DFT results

Within PBE, V12CdHgGe2 (Fm-3) (remark: doubtful: it includes the strain energy of another functional's geometry) is found to have an energy of mixing from V6HgGe and V6CdGe in the Pm-3 structure of -1.844 meV/atom.